First-principles data

HfBr₂ (Fm3̄m) by LDA → electronic density of states near the Fermi level (within about 0.2 eV) 1.495 states/eV per atom, Drude ħω_p (rms average over x, y and z) 3.129 eV, ⟨ρλ⟩ (orientational average) 11.71 10⁻¹⁶ Ω m²